monoclinic Ru2IrO7 (P2_1/c) | r2SCAN+rVV10 | volume: 10.6 Å³ per atom
hexagonal Co3Rh5 (P-6m2) | r2SCAN | D_calc: 11.12 g/cm3 | energy relative to competing phases: 35 meV/atom | cohesive energy (E_coh): 5.16 eV per atom | total density of states (TDOS) at E_F: 0.73 per eV per atom
Ti8Cr4InSn3 (P-43m), double counting: fixed, bands: pbesol, kelvin: 600 | PBEsol+DMFT at 600 K with a fixed double counting | magnetic-ion share of the DMFT DOS at the gap edge where that share is smaller (0 if gapless or if a wide band sets the gap): 0.00 %
trigonal Ta2Co9Si (P-3m1) | r2SCAN | volume: 11.5 Å³ per atom